At the HSE06-D3(BJ)//r²SCAN+rVV10 level, the reaction O-H* + Mo(NtBu)2(NMe2)2 → O-Mo(NtBu)2(NMe2)* + HNMe2 (Mo(NtBu)2(NMe2)2 = bis(tert-butylimido)bis(dimethylamido)molybdenum) at a full inhibitor layer of bis(dimethylamino)dimethylsilane (bound by SiMe2(NMe2)2 + H* → SiC4H12N* + C2H7N; 2.1 per nm²), less one molecule per cell, on amorphous SiO2 with 4.1 OH per nm² (1.45 nm² cell) (remark: not checked against measurements; from a constrained structure, not a true saddle; one patch of a glass that a learned potential made; the reference layer relaxed to a lower form; the slab has a lower form) shows a transition-state energy (relative to the separated reactants) of -0.57 eV and an activation barrier (from the adsorbed state) of 0.43 eV.